Computed values

YPd9Al2 (P4/mmm) by r²SCAN → mean Bader charge (Y) 1.73 e, mean Bader charge (Pd) -0.57 e, mean Bader charge (Al) 1.70 e